Simulation summary

r²SCAN+rVV10 predicts that a C atom (bonded to H and 2 C, and to Mo of the surface; C-C 1.44 to 1.46 Å, C-surface Mo 2.46 Å) of intact adsorbed PhSH on clean Mo(110) (coverage 0.89 per nm²) (remark: at best metastable, as a reacted form is lower) has a C–H bond length of 1.10 angstrom and a vertical offset Δz from the highest non-H atom of the pre-adsorption surface of 2.1 angstrom.